Calculated properties

| formula | space group | method | average volume per atom [Å^3/atom] |
|---|---|---|---|
| Fe7Sn | I4/mmm, tetragonal | DFT (PBEsol) | 12.0 |
| Pb2SnZnSe4 | Pm, monoclinic | DFT (PBEsol) | 30.0 |